Computed values

GGA-PBEsol predicts that Hf6Al2CN (C2/m) has a mean density of states in a window of roughly ±0.4 eV centred on E_F of 0.536 states/eV per atom.
r2SCAN+D3(BJ) gives dhcp Al (under +2% of biaxial strain in the (0001) plane) a mean density of states in a window of roughly ±0.4 eV centred on E_F of 0.362 states/eV per atom.
r²SCAN gives a neutral Ru-on-Si antisite (next to 4 Ir) in RuIr2Si6 (#164) (36-atom cell) a mean density of states in a window of roughly ±0.4 eV centred on E_F of 0.402 states/eV per atom.
PBE+D3(BJ) predicts that a neutral Ta-on-Mo antisite in MoTaS2Se2 (#187) (24-atom cell) (remark: doubtful) has a mean density of states in a window of roughly ±0.4 eV centred on E_F of 0.517 states/eV per atom.
r²SCAN predicts that Au2InGa2 (P63/mmc) has a mean density of states in a window of roughly ±0.4 eV centred on E_F of 0.310 states/eV per atom.
GGA-PBEsol predicts that GaAlNP (#25) (remark: doubtful) has a mean density of states in a window of roughly ±0.4 eV centred on E_F of 0.053 states/eV per atom.
GGA-PBE gives a neutral Al-on-Ru antisite in CsCl-type RuAl (32-atom cell) a mean density of states in a window of roughly ±0.4 eV centred on E_F of 0.635 states/eV per atom.
GGA-PBEsol gives a substitutional N impurity at the O site (4-fold site) in SrNbO3 (#12) (1 in 18) a mean density of states in a window of roughly ±0.4 eV centred on E_F of 0.223 states/eV per atom.
GGA-PBEsol gives a substitutional Cd impurity at the Ga site in In2GaTe2Se (#156) (1 in 4) a mean density of states in a window of roughly ±0.4 eV centred on E_F of 0.375 states/eV per atom.
GGA-PBE predicts that a neutral Zr-on-Ni antisite in Zr2Ni (#140) (24-atom cell) has a mean density of states in a window of roughly ±0.4 eV centred on E_F of 1.081 states/eV per atom.
rev-vdW-DF2 predicts that a substitutional Cl impurity at the S site (next to 4 Mo) in Mo6SbS8 (#148) (12.5% Cl) (remark: doubtful: the average over energy may be far from the value at the Fermi level itself, and can even change the other way) has a mean density of states in a window of roughly ±0.4 eV centred on E_F of 0.288 states/eV per atom.
vdW-DF predicts that a substitutional Mo impurity at the Fe site in LiFeP (#129) (1 in 8) has a mean density of states in a window of roughly ±0.4 eV centred on E_F of 0.549 states/eV per atom, a spin polarization ratio near the Fermi energy of -16.07 %, a net spin magnetization integrated over the cell of 2.457 Bohr magnetons and a maximum atom-resolved spin moment of 0.603 Bohr magnetons.